Calculations on Na5LaW4O16 (space group I41/a) with r2SCAN yield an in-plane (ab) hole effective mass of 15 m_e and a hole effective mass along [001] of 10 m_e.